When Rh on Hf's site in HfZrO4 [Pc] (net spin 1 μB at charge -4 and 0 μB at charge -5, in a metastable form at charge -4) is calculated with DD-r²SCAN (remark: it has rearranged away from the named sites; one charge is never the lowest (negative U); such values missed their lab check), the lattice relaxation energy in charge state -4, starting from the relaxed structure of charge state -5 is 1.20 eV, the electron–phonon coupling strength (Huang–Rhys factor) in charge state -4, from the geometry of charge state -5 is 39, the effective phonon frequency ħΩ for charge state -4 in the -4/-5 configuration coordinate diagram is 26 meV, the lattice relaxation energy in charge state -5, starting from the relaxed structure of charge state -4 is 1.34 eV, the electron–phonon coupling strength (Huang–Rhys factor) in charge state -5, from the geometry of charge state -4 is 41 and the effective phonon frequency ħΩ for charge state -5 in the -4/-5 configuration coordinate diagram is 28 meV. We ran HISS on the Cl_C defect in 3C-SiC [F-43m, no. 216] (net spin moment: 1 μB for charge +2, 0 μB for charge +1) (remark: such values missed their lab check) and found that its lattice relaxation energy in charge state +2, starting from the relaxed structure of charge state +1 is 0.13 eV, its electron–phonon coupling strength (Huang–Rhys factor) in charge state +2, from the geometry of charge state +1 is 1.3, its effective phonon frequency ħΩ for charge state +2 in the +2/+1 configuration coordinate diagram is 71 meV, its lattice relaxation energy in charge state +1, starting from the relaxed structure of charge state +2 is 0.12 eV, its electron–phonon coupling strength (Huang–Rhys factor) in charge state +1, from the geometry of charge state +2 is 1.3 and its effective phonon frequency ħΩ for charge state +1 in the +2/+1 configuration coordinate diagram is 69 meV. When interstitial O in β-Ga2O3 [C2/m] (net spin 0 μB at charge 0 and 1 μB at charge -1, in a metastable form at charge 0) is calculated with DD-r²SCAN (remark: a lower electronic state was found; one charge is never the lowest (negative U); such values missed their lab check), the lattice relaxation energy in charge state 0, starting from the relaxed structure of charge state -1 is 3.00 eV. When the W_i defect in GaAs (net spin moment: 3 μB for charge +3, 2 μB for charge +2) is calculated with hybrid DFT (HSE06) (remark: such values missed their lab check), the lattice relaxation energy in charge state +3, starting from the relaxed structure of charge state +2 is 0.16 eV, the electron–phonon coupling strength (Huang–Rhys factor) in charge state +3, from the geometry of charge state +2 is 11, the effective phonon frequency ħΩ for charge state +3 in the +3/+2 configuration coordinate diagram is 14 meV, the lattice relaxation energy in charge state +2, starting from the relaxed structure of charge state +3 is 0.16 eV, the electron–phonon coupling strength (Huang–Rhys factor) in charge state +2, from the geometry of charge state +3 is 9.7 and the effective phonon frequency ħΩ for charge state +2 in the +3/+2 configuration coordinate diagram is 16 meV. When the O_Si defect in Si (net spin moment: 1 μB for charge +1, 0 μB for charge 0) is calculated with hybrid DFT (HSE06) (remark: it has rearranged away from the named sites; a lower electronic state was found; such values missed their lab check), the lattice relaxation energy in charge state 0, starting from the relaxed structure of charge state +1 is 0.35 eV. When the Pt_Zr defect in baddeleyite (ZrO2) (net spin moment: 2 μB for charge +2, 1 μB for charge +1) is calculated with DD-r²SCAN (remark: the same atoms are lower as another defect; such values missed their lab check), the lattice relaxation energy in charge state +2, starting from the relaxed structure of charge state +1 is 0.74 eV, the electron–phonon coupling strength (Huang–Rhys factor) in charge state +2, from the geometry of charge state +1 is 15, the effective phonon frequency ħΩ for charge state +2 in the +2/+1 configuration coordinate diagram is 41 meV, the lattice relaxation energy in charge state +1, starting from the relaxed structure of charge state +2 is 0.86 eV, the electron–phonon coupling strength (Huang–Rhys factor) in charge state +1, from the geometry of charge state +2 is 18 and the effective phonon frequency ħΩ for charge state +1 in the +2/+1 configuration coordinate diagram is 40 meV. When Al on Si's site next to C on Si's site in beta-Si3N4 [P63/m] (net spin 1 μB at charge 0 and 0 μB at charge -1, in a metastable form at charge -1) is calculated with DFT (r2SCAN) (remark: such values missed their lab check), the lattice relaxation energy in charge state 0, starting from the relaxed structure of charge state -1 is 0.74 eV, the electron–phonon coupling strength (Huang–Rhys factor) in charge state 0, from the geometry of charge state -1 is 11, the effective phonon frequency ħΩ for charge state 0 in the 0/-1 configuration coordinate diagram is 56 meV, the lattice relaxation energy in charge state -1, starting from the relaxed structure of charge state 0 is 0.89 eV, the electron–phonon coupling strength (Huang–Rhys factor) in charge state -1, from the geometry of charge state 0 is 13 and the effective phonon frequency ħΩ for charge state -1 in the 0/-1 configuration coordinate diagram is 61 meV. We ran hybrid DFT (HSE06) on a H_i-O_i pair in monoclinic HfO2 (total spin moment of 1 μB in the +2 charge state and 0 μB in the +1 charge state, with a metastable structure in the +1 charge state) (remark: the pair isn't bound at some charges; one charge is only metastable; such values missed their lab check) and found that its lattice relaxation energy in charge state +1, starting from the relaxed structure of charge state +2 is 1.66 eV. When a S_O-Zr_Si pair in alpha-quartz SiO2 [P3221, no. 154] (net spin moment: 1 μB for charge -1, 0 μB for charge -2) is calculated with hybrid DFT (HSE06) (remark: it has rearranged away from the named sites; a lower electronic state was found; such values missed their lab check), the lattice relaxation energy in charge state -1, starting from the relaxed structure of charge state -2 is 2.16 eV and the lattice relaxation energy in charge state -2, starting from the relaxed structure of charge state -1 is 2.28 eV. When the Li_Al defect in AlN (net spin moment: 2 μB for charge 0, 1 μB for charge -1) is calculated with DFT (r2SCAN) (remark: such values missed their lab check), the lattice relaxation energy in charge state 0, starting from the relaxed structure of charge state -1 is 0.45 eV, the electron–phonon coupling strength (Huang–Rhys factor) in charge state 0, from the geometry of charge state -1 is 6.8, the effective phonon frequency ħΩ for charge state 0 in the 0/-1 configuration coordinate diagram is 50 meV, the lattice relaxation energy in charge state -1, starting from the relaxed structure of charge state 0 is 0.51 eV, the electron–phonon coupling strength (Huang–Rhys factor) in charge state -1, from the geometry of charge state 0 is 6.9 and the effective phonon frequency ħΩ for charge state -1 in the 0/-1 configuration coordinate diagram is 60 meV. We ran HISS on the v_O defect in rutile TiO2 (net spin moment: 1 μB for charge +1, 2 μB for charge 0) (remark: depends on the cell's size; such values missed their lab check) and found that its lattice relaxation energy in charge state +1, starting from the relaxed structure of charge state 0 is 1.12 eV, its electron–phonon coupling strength (Huang–Rhys factor) in charge state +1, from the geometry of charge state 0 is 16, its effective phonon frequency ħΩ for charge state +1 in the +1/0 configuration coordinate diagram is 63 meV and its effective phonon frequency ħΩ for charge state 0 in the +1/0 configuration coordinate diagram is 59 meV. We ran hybrid DFT (HSE06) on the O_Sb defect in GaSb (total spin moment of 1 μB in the 0 charge state and 0 μB in the -1 charge state, with a metastable structure in the -1 charge state) (remark: one charge is never the lowest (negative U); such values missed their lab check) and found that its lattice relaxation energy in charge state 0, starting from the relaxed structure of charge state -1 is 0.34 eV, its electron–phonon coupling strength (Huang–Rhys factor) in charge state 0, from the geometry of charge state -1 is 34, its effective phonon frequency ħΩ for charge state 0 in the 0/-1 configuration coordinate diagram is 10 meV, its lattice relaxation energy in charge state -1, starting from the relaxed structure of charge state 0 is 0.25 eV, its electron–phonon coupling strength (Huang–Rhys factor) in charge state -1, from the geometry of charge state 0 is 23 and its effective phonon frequency ħΩ for charge state -1 in the 0/-1 configuration coordinate diagram is 11 meV. When C on O's site in alpha-Al2O3 [R-3c] (net spin 0 μB at charge +2 and 1 μB at charge +1) is calculated with DD-r²SCAN (remark: it has rearranged away from the named sites; a lower electronic state was found; one charge is never the lowest (negative U); such values missed their lab check), the lattice relaxation energy in charge state +2, starting from the relaxed structure of charge state +1 is 2.37 eV, the electron–phonon coupling strength (Huang–Rhys factor) in charge state +2, from the geometry of charge state +1 is 32, the effective phonon frequency ħΩ for charge state +2 in the +2/+1 configuration coordinate diagram is 69 meV, the lattice relaxation energy in charge state +1, starting from the relaxed structure of charge state +2 is 4.79 eV, the electron–phonon coupling strength (Huang–Rhys factor) in charge state +1, from the geometry of charge state +2 is 83 and the effective phonon frequency ħΩ for charge state +1 in the +2/+1 configuration coordinate diagram is 55 meV. We ran DD-r²SCAN on Mg on Zn's site next to a vacancy of Zn in InGaZnO4 [P2/m] (with its cations ordered, net spin 1 μB at charge -1 and 0 μB at charge -2) (remark: one charge is never the lowest (negative U); such values missed their lab check) and found that its lattice relaxation energy in charge state -1, starting from the relaxed structure of charge state -2 is 1.09 eV, its electron–phonon coupling strength (Huang–Rhys factor) in charge state -1, from the geometry of charge state -2 is 40, its effective phonon frequency ħΩ for charge state -1 in the -1/-2 configuration coordinate diagram is 23 meV, its lattice relaxation energy in charge state -2, starting from the relaxed structure of charge state -1 is 1.55 eV, its electron–phonon coupling strength (Huang–Rhys factor) in charge state -2, from the geometry of charge state -1 is 44 and its effective phonon frequency ħΩ for charge state -2 in the -1/-2 configuration coordinate diagram is 32 meV. We ran DD-r²SCAN on Y on Zr's site in ZrSiO4 [I41/amd] (net spin 1 μB at charge 0 and 0 μB at charge -1) (remark: such values missed their lab check) and found that its lattice relaxation energy in charge state 0, starting from the relaxed structure of charge state -1 is 0.78 eV, its electron–phonon coupling strength (Huang–Rhys factor) in charge state 0, from the geometry of charge state -1 is 18, its effective phonon frequency ħΩ for charge state 0 in the 0/-1 configuration coordinate diagram is 34 meV, its lattice relaxation energy in charge state -1, starting from the relaxed structure of charge state 0 is 1.71 eV, its electron–phonon coupling strength (Huang–Rhys factor) in charge state -1, from the geometry of charge state 0 is 39 and its effective phonon frequency ħΩ for charge state -1 in the 0/-1 configuration coordinate diagram is 39 meV.